orthorhombic titanium niobium nitride (Ti₄NbN₅) (space group Immm) / PET-OMAD-S (machine-learned potential) / lowest optical phonon frequency at Γ (imaginary shown as negative): 127.7 cm^-1
hexagonal CGe₃ (space group P6₃mc), (112̄0) slab, film thickness 9.1 Å / DFT-PBEsol (remark: doubtful: it includes the strain energy of another functional's geometry) / surface energy σ: 0.68 J m⁻²